DFT results

Q: What does HSE06 give for In3Al2P2Sb3 (R3m, no. 160)?
A: The formation energy is -0.24 eV per atom.

Q: What does r2SCAN+rVV10 give for ZrAgCu4 (F-43m, no. 216)?
A: The formation energy is -0.17 eV per atom.

Task: estimate the r2SCAN+D3(BJ) result for Ti3S2Se4 (P3m1) (on the lattice of Zr3S2Se4).
Answer: lowest Γ-point phonon frequency excluding acoustic modes (imaginary reported as negative) 15.01 cm⁻¹

Q: What does LDA give for In2AgZn (Pm, no. 6) (using the Au2AgZn cell parameters)?
A: The density of states N(E) averaged over approximately EF ± 0.2 eV is 0.327 states/eV per atom and the ⟨vF⟩ is 10.94 10⁵ m/s.

Task: estimate the PBEsol on HSE06 bands + spin-orbit coupling result for LiMgZrAu (F-43m).
Answer: direction-averaged μe at 300 K 273.3 cm²/Vs and directionally averaged hole mobility at 300 K 581.8 cm²/Vs

Task: estimate the HSE06 result for Mg2Pb2SnS5 (R3m, no. 160) (under 1 GPa).
Answer: average volume per atom 22.2 Å^3/atom

Task: estimate the WC result for NbRhPtCu (I-4m2, no. 119).
Answer: density of states N(E) averaged over approximately EF ± 0.2 eV 0.426 states/eV per atom and ⟨vF⟩ 5.563 10⁵ m/s

Q: What does r²SCAN give for Sr2CP2ClBr (Cm, no. 8)?
A: The formation energy is -1.32 eV per atom.

Task: estimate the MN15 result for 4H-ZnS (P63mc, no. 186) (+1.2% equibiaxial strain in (0001)).
Answer: calculated energy band gap 4.85 eV
Measurements on unstrained ZnS (4H, P63mc) find a band gap of 3.85 eV.

Task: estimate the r²SCAN result for delta1-MoN.
Answer: unit-cell parameter a 2.861 Å, unit-cell parameter c 2.842 Å, crystal density 9.062 g/cm³ and avg. NN distance rNN 2.179 Å
In experiments on it, a = 2.86, c = 2.804 Å (WC type). In experiments on MoN (hexagonal), the density is 9.2 g/cm³ (298 K).

Task: estimate the HSE12 result for SrPd2SiP (I4mm, no. 107).
Answer: average volume per atom 17.8 Å^3/atom

Task: estimate the PET-OMat-S (machine-learned potential) result for In4GaAs2Bi3 (R3m, no. 160) (remark: metallic, and in good metals electrons carry most of the heat; the lattice part leaves out scattering by electrons, so may be too high).
Answer: lowest Γ-point phonon frequency excluding acoustic modes (imaginary reported as negative) 18.14 cm⁻¹, lattice thermal conductivity (κxx + κyy + κzz)/3 at 300 K 1.554 W/(m K), 300 K lattice thermal conductivity (LTC) transverse to the c axis 1.825 W/(m K), c-axis κ_lat at 300 K 1.013 W/(m K) and lattice thermal conductivity (κxx + κyy + κzz)/3 at 300 K with one isotope per element 1.556 W/(m K)

Task: estimate the MACE-MPA-0 (machine-learned potential) result for ScTa2Ga4 (I4/mmm) (remark: without LO-TO splitting).
Answer: top zone-centre optical mode 199 cm⁻¹

Q: What does PBEsol give for BaMgPdZn (Cm, no. 8)?
A: The average volume per atom is 25.5 Å^3/atom.

Q: What does WC give for CaZnSe2 (R-3m, no. 166)?
A: The lowest Γ-point phonon frequency excluding acoustic modes (imaginary reported as negative) is 110.9 cm⁻¹.

Task: estimate the HSE06 result for Ga2Al2N3As (Cmm2, no. 35) (using the Ga2Al2N3P cell parameters).
Answer: calculated smallest direct gap 0.404 eV